Calculated properties

substitutional tin on an ruthenium site in a-Ru80P20, averaged over sites by RPBE on r²SCAN geometries (remark: not checked against measurements; a learned potential made the glass; some hops end in hardly any well; only 2 sites gave a value; sites were chosen for an easy hop of the host's atom) → hopping barrier to a neighbouring vacant Ru site 0.43 eV
substitutional niobium on an ruthenium site in a-Ru50Ti50, averaged over sites by r²SCAN (remark: not checked against measurements; a learned potential made the glass; only 2 sites gave a value; sites were chosen for an easy hop of the host's atom) → hopping barrier to a neighbouring vacant Ru site 0.55 eV
substitutional boron on an ruthenium site in a-Ru72B28, averaged over sites by RPBE on r²SCAN geometries (remark: not checked against measurements; a learned potential made the glass; sites were chosen for an easy hop of the host's atom) → hopping barrier to a neighbouring vacant Ru site 0.95 eV
substitutional gallium on an ruthenium site in a-Ru50Zr50, averaged over sites by r²SCAN (remark: not checked against measurements; a learned potential made the glass; sites were chosen for an easy hop of the host's atom) → hopping barrier to a neighbouring vacant Ru site 1.18 eV